## Ag2Ni2PtO6 (C2/m)
HSE06 hybrid DFT results
calculated bandgap energy: 0.0 eV

## KPt2S3 (R-3m)
HSE06 hybrid DFT results
calculated bandgap energy: 2.1 eV

## elpasolite Rb2KGaF6 (Fm-3m)
GW (G0W0@r2SCAN) results
calculated bandgap energy: 10.9 eV

## HfNiGe (F-43m)
HSE06 hybrid DFT results
calculated bandgap energy: 0.7 eV

## KCuMnTe3 (P21/m)
HSE06 hybrid DFT results
calculated bandgap energy: 0.0 eV

## Ga4Al2Sn (P-1)
r2SCAN meta-GGA results
calculated bandgap energy: 0.0 eV

## LaSiP3 (P21/c)
HSE06 hybrid DFT results
calculated bandgap energy: 1.3 eV

## Co5Si (C2/m)
r2SCAN meta-GGA results
calculated bandgap energy: 0.0 eV

## magnesium sesquicarbide (Pnnm)
HSE06 hybrid DFT results
calculated bandgap energy: 2.4 eV

## YFe2C2 (Fddd)
r2SCAN meta-GGA results
calculated bandgap energy: 0.0 eV

## Tl2PuBr6 (P-31m)
HSE06 hybrid DFT results
calculated bandgap energy: 1.4 eV

## MgAg14Sb (Amm2)
r2SCAN meta-GGA results
calculated bandgap energy: 0.0 eV

## ordered BaMg0.25Zn0.75 (P4/mmm)
r2SCAN meta-GGA results
calculated bandgap energy: 0.0 eV

## YNb2O5N (P1)
HSE06 hybrid DFT results
calculated bandgap energy: 3.9 eV

## K3TiBr7 (Cm)
r2SCAN+rVV10 results
calculated bandgap energy: 1.2 eV

## Ti2FeIr2CuIn2 (P-4m2)
r2SCAN meta-GGA results
calculated bandgap energy: 0.0 eV

## LiZnF4 (P21/c)
HSE06 hybrid DFT results
calculated bandgap energy: 1.6 eV

## YbRu2O6 (P-31m)
HSE06 hybrid DFT results
calculated bandgap energy: 1.0 eV

## alpha-europium(II) metaborate
HSE06 hybrid DFT results
calculated bandgap energy: 2.5 eV

## Sn4PSe3 (P2/c)
r2SCAN+rVV10 results
calculated bandgap energy: 0.0 eV

## PbFePuO5 (C2/c)
HSE06 hybrid DFT results
calculated bandgap energy: 2.6 eV

## BiCoSbO6 (P42nm)
HSE06 hybrid DFT results
calculated bandgap energy: 0.5 eV

## Ca5Zn2N (Pnma)
r2SCAN meta-GGA results
calculated bandgap energy: 0.0 eV

## Na2MgSn (P63/mmc)
HSE06 hybrid DFT results
calculated bandgap energy: 0.3 eV

## SrMg2Al9 (R-3m)
r2SCAN meta-GGA results
calculated bandgap energy: 0.0 eV

## FeNbTe4 (Pmn21)
HSE06 hybrid DFT results
calculated bandgap energy: 0.0 eV

## Ba2AgRhO6 (I4/m)
HSE06 hybrid DFT results
calculated bandgap energy: 0.0 eV

## Sc5BS4 (I4/m)
HSE06 hybrid DFT results
calculated bandgap energy: 0.0 eV

## Y3AgO6 (P-1)
HSE06 hybrid DFT results
calculated bandgap energy: 2.5 eV

## Cu2CoF9 (C2/m)
r2SCAN+U results
calculated bandgap energy: 1.2 eV

## Sm2GaSbO7 (Imma)
HSE06 hybrid DFT results
remark: 4f levels left out
calculated bandgap energy: 4.2 eV

## La2Fe2S5 (Cmc21)
HSE06 hybrid DFT results
calculated bandgap energy: 1.9 eV